Calculated properties

alpha-cristobalite GaPO4, T = 300 K; r²SCAN; percent of heat-carrying phonon scattering due to four-phonon processes: 10; tunnelling contribution as a percentage of thermal conductivity: 4